Simulation summary

According to vdW-DF-cx, Sc3Ir2Ag3 (P-62m) has an E_form of -0.54 eV/atom.
According to HSE06 hybrid DFT, Ca5Au4Mg (P4/mmm) (remark: doubtful: it includes the strain energy of another functional's geometry) has an E_form of -0.59 eV/atom.
According to PET-OMat-S (machine-learned potential), In6N2P3As (Cm) has an E_form of -0.04 eV/atom.
According to DFT (PBEsol), Ni5Cu7 (Cmmm) has an E_form of 0.02 eV/atom.
According to PET-OMat-S (machine-learned potential), Fe2Co2Al3Si (P4mm) has an E_form of -0.51 eV/atom.
At the HSE06 hybrid DFT level, K2SrZn2Se3S (P-1) shows an E_form of -1.34 eV/atom.
At the WC level, Ni2AuAgSn4 (P2/m) shows an E_form of -0.10 eV/atom.
At the PET-MAD-S 1.6 (machine-learned potential) level, Mo2TiSiC4 (P3m1) shows an E_form of 0.09 eV/atom.
At the HSE06 hybrid DFT level, Mo4PtNi (P2/m) (remark: doubtful: it includes the strain energy of another functional's geometry) shows an E_form of 0.05 eV/atom.
According to DFT (PBEsol), Sc4CoAg2Ga (R-3m) has an E_form of -0.39 eV/atom.
At the HSE06 hybrid DFT level, In2GaP2As (Immm) (remark: doubtful: it includes the strain energy of another functional's geometry) shows an E_form of 0.00 eV/atom.
According to DFT (PBEsol), NiTiSb2O8 (Cmmm) has an E_form of -1.79 eV/atom.
At the DFT-LDA level, tribromofluoromethane (Pnma) (remark: doubtful: it includes the strain energy of another functional's geometry) shows an E_form of -0.53 eV/atom.
Experimentally, AlPO4 (phase not stated) has a formation enthalpy of -1733.8 kJ/mol (single crystal, 298 K). At the SevenNet-0 (machine-learned potential) level, low-cristobalite AlPO4 (C2221) shows an E_form of -2.70 eV/atom.
At the HSE06 hybrid DFT level, Cu8GaGe2 (Immm) shows an E_form of -0.03 eV/atom.
According to DFT (PBEsol), Rb3KCu2P2 (Pm) has an E_form of -0.29 eV/atom.